Computed values

formula & symmetry & functional & remark & formation enthalpy [eV/atom] \\
\hline
WRu & Fd-3m & LDA+SOC & doubtful: it includes the strain energy of another functional's geometry & 0.15 \\
ZrIr4Al & F-43m & SevenNet-l3i5 (machine-learned potential) & - & -0.45 \\